Osmium substituting for magnesium (Os_{Mg}) in MgO (charge +2, spin 1, about D4h symmetry, nucleus: Os with 6 O at 1.98 to 2.05 Å, part of the defect and with the most spin) was studied in DFT-HSE06 (remark: transition-metal guests' couplings missed their lab check; much of the isotropic part may be the PAW potential's error; the PAW potential made test molecules' isotropic parts too large; the orbital term is left out, and may be large; the isotropic part lacks core polarization; in a test radical the isotropic part was over 25% off the all-electron value), where its smallest-magnitude principal Os-189 HFCC equals -243 MHz, its principal Os-189 HFCC of intermediate magnitude equals -374 MHz and its strongest principal component of the osmium-189 hyperfine interaction equals -374 MHz.